Simulation summary

Q: What does r2SCAN with semicore states give for an O atom (bonded to 1 In and 2 Ga at 1.84 to 2.19 Å) in InGaZnO4 (amorphous, quench rate = 3 K/ps) (quenched structure 2, no defects) (remark: such values missed their lab check; a learned potential made the glass)?
A: The quadrupole coupling C_Q of ¹⁷O is 5.37 MHz.

Q: What does DFT (r2SCAN) give for an O atom (bonded to 2 In and 1 Ga; 2.75 Å from the defect) at interstitial H (charge -1; as H on metal; nearest metals In at 1.7 Å, In at 3.1 Å, In at 3.2 Å, Ga at 3.4 Å and Ga at 3.5 Å) in amorphous phase of In-Ga-Zn-O with 2:2:1 cation stoichiometry (remark: such values missed their lab check; a learned potential made the glass; usually not the lowest form at this charge; includes a lasting rearrangement of the glass)?
A: The quadrupole coupling C_Q of ¹⁷O is 3.03 MHz and the field-gradient asymmetry η is 0.34.

Task: estimate the HSE06 on r2SCAN geometries result for an O atom (bonded to 2 In, 1 Ga and 1 Zn at 1.88 to 2.23 Å) in amorphous phase of In-Ga-Zn-O with 2:1:2 cation stoichiometry (quenched structure 3, no defects) (remark: such values missed their lab check; a learned potential made the glass).
Answer: quadrupole coupling C_Q of ¹⁷O 4.64 MHz

Task: estimate the r2SCAN with semicore states result for an O atom (bonded to 4 In at 2.17 to 2.37 Å) in non-crystalline In-Zn oxide of metal composition In:Zn = 1:2 (quenched structure 2, no defects) (remark: such values missed their lab check; a learned potential made the glass).
Answer: quadrupole coupling C_Q of ¹⁷O 4.51 MHz

Task: estimate the LAK on r2SCAN geometries result for an O atom (bonded to 3 In and 1 Zn; 2.50 Å from the defect) at interstitial H (charge +1; as a hydroxyl; nearest metals Zn at 2.5 Å, In at 2.5 Å, Zn at 2.7 Å, In at 2.8 Å and Ga at 3.5 Å) in amorphous phase of In-Ga-Zn-O with 3:1:2 cation stoichiometry (remark: such values missed their lab check; a learned potential made the glass; includes a lasting rearrangement of the glass).
Answer: quadrupole coupling C_Q of ¹⁷O 1.81 MHz

Task: estimate the LAK on r2SCAN geometries result for an O atom (bonded to 2 In and 2 Ga; 3.11 Å from the defect) at an O vacancy (charge 0; the missing O was bonded to 3 Ga; nearest metals Ga at 1.6 Å, Ga at 1.6 Å, Ga at 2.4 Å, Ga at 3.2 Å and Zn at 3.4 Å) in amorphous phase of In-Ga-Zn-O with 1:2:1 cation stoichiometry (remark: such values missed their lab check; a learned potential made the glass).
Answer: quadrupole coupling C_Q of ¹⁷O -3.34 MHz

Task: estimate the LAK on r2SCAN geometries result for an O atom (neighbours Zn at 2.05 Å (which has 4 O), In at 2.15 Å (6 O), In at 2.21 Å (5 O), In at 2.27 Å (6 O); 2.4 Å from the defect) at an O vacancy (charge +2; the missing O was bonded to 4 In; nearest metals In at 2.2 Å, In at 2.4 Å, In at 2.4 Å, In at 2.4 Å and Zn at 3.6 Å) in amorphous phase of In-Ga-Zn-O with 5:1:3 cation stoichiometry (remark: such values missed their lab check; a learned potential made the glass).
Answer: quadrupole coupling C_Q of ¹⁷O 2.40 MHz and field-gradient asymmetry η 0.43

Task: estimate the DFT (r2SCAN) result for an O atom (bonded to 1 In, 1 Ga and 2 Zn; 3.90 Å from the defect) at interstitial H (charge -1; as a hydroxyl; nearest metals In at 2.5 Å, Zn at 2.7 Å, In at 2.8 Å, In at 2.8 Å and In at 3.1 Å) in amorphous In-Ga-Zn oxide (In:Ga:Zn = 2:1:3) (remark: such values missed their lab check; a learned potential made the glass; it may ionize in a larger cell; metals trap two of the electrons, and in HSE06 such forms are almost never as stable as charge +1; includes a lasting rearrangement of the glass).
Answer: quadrupole coupling C_Q of ¹⁷O 4.45 MHz and field-gradient asymmetry η 0.34

Q: What does DFT (r2SCAN) give for an O atom (neighbours Ga at 1.92 Å (which has 4 O), Zn at 1.94 Å (4 O), Ga at 1.98 Å (5 O), In at 2.63 Å (5 O); 3.35 Å from the defect) at an O vacancy (charge 0; the missing O was bonded to 2 In and 1 Ga; nearest metals Ga at 1.4 Å, In at 1.8 Å, In at 2.3 Å, Zn at 2.7 Å and Zn at 3.4 Å) in amorphous phase of In-Ga-Zn-O with 4:2:3 cation stoichiometry (remark: such values missed their lab check; a learned potential made the glass; the sign means little, as η is near 1)?
A: The quadrupole coupling C_Q of ¹⁷O is -2.75 MHz and the field-gradient asymmetry η is 0.95.

Q: What does r2SCAN with semicore states give for an O atom (bonded to 2 In and 1 Ga at 1.81 to 2.10 Å) in amorphous In-Ga-Zn oxide (In:Ga:Zn = 1:1:2) (defect-free, quenched sample 6) (remark: such values missed their lab check; a learned potential made the glass)?
A: The quadrupole coupling C_Q of ¹⁷O is 4.40 MHz.

Q: What does DFT (r2SCAN) give for an O atom (bonded to 3 In at 2.07 to 2.12 Å) in amorphous phase of In-Ga-Zn-O with 2:1:1 cation stoichiometry (quenched structure 4, no defects) (remark: such values missed their lab check; a learned potential made the glass)?
A: The quadrupole coupling C_Q of ¹⁷O is -3.71 MHz and the field-gradient asymmetry η is 0.85.

Q: What does DFT (r2SCAN) give for an O atom (bonded to 1 Ga and 2 Zn; 3.26 Å from the defect) at an O vacancy (charge 0; the missing O was bonded to 1 Ga and 2 Zn; nearest metals Ga at 1.6 Å, Zn at 1.6 Å, Zn at 1.7 Å, Zn at 3.2 Å and Ga at 3.3 Å) in non-crystalline Ga-Zn oxide of metal composition Ga:Zn = 1:5 (remark: such values missed their lab check; a learned potential made the glass; the sign means little, as η is near 1)?
A: The quadrupole coupling C_Q of ¹⁷O is 4.76 MHz and the field-gradient asymmetry η is 0.95.

Task: estimate the DFT (r2SCAN) result for an O atom (bonded to 2 In and 1 Zn; 3.03 Å from the defect) at an O vacancy holding two H (charge +2; as one H on metal and a hydroxyl; the missing O was bonded to 2 In, 1 Ga and 1 Zn; nearest metals In at 2.1 Å, Zn at 2.2 Å, In at 2.2 Å, Ga at 2.4 Å and Ga at 3.7 Å) in amorphous phase of In-Ga-Zn-O with 10:1:1 cation stoichiometry (remark: such values missed their lab check; a learned potential made the glass).
Answer: quadrupole coupling C_Q of ¹⁷O 4.60 MHz and field-gradient asymmetry η 0.70

Q: What does HSE06 on r2SCAN geometries give for an O atom (bonded to 4 Zn; 2.97 Å from the defect) at an O vacancy holding one H (charge +1; as H on metal; the missing O was bonded to 4 Zn; nearest metals Zn at 1.8 Å, Zn at 1.8 Å, Zn at 2.4 Å, Zn at 2.9 Å and Zn at 3.1 Å) in non-crystalline In-Zn oxide of metal composition In:Zn = 1:5 (remark: such values missed their lab check; a learned potential made the glass; the sign means little, as η is near 1)?
A: The quadrupole coupling C_Q of ¹⁷O is -1.85 MHz.

Q: What does HSE06 on r2SCAN geometries give for an O atom (bonded to 1 In and 2 Ga; 3.52 Å from the defect) at interstitial H (charge +1; as a hydroxyl; nearest metals In at 2.6 Å, Ga at 2.8 Å, In at 2.8 Å, Ga at 3.0 Å and Ga at 3.0 Å) in amorphous In-Ga oxide (In:Ga = 1:1) (remark: such values missed their lab check; a learned potential made the glass)?
A: The quadrupole coupling C_Q of ¹⁷O is 5.12 MHz.

Task: estimate the HSE06 on r2SCAN geometries result for an O atom (bonded to 2 Ga and 1 Zn; 4.00 Å from the defect) at an O vacancy holding two H (charge 0; as two H on metals; the missing O was bonded to 4 Zn; nearest metals Zn at 1.9 Å, Zn at 2.0 Å, Zn at 2.1 Å, Zn at 2.1 Å and Zn at 3.7 Å) in amorphous phase of In-Ga-Zn-O with 1:1:4 cation stoichiometry (remark: such values missed their lab check; a learned potential made the glass; includes a lasting rearrangement of the glass).
Answer: quadrupole coupling C_Q of ¹⁷O 5.31 MHz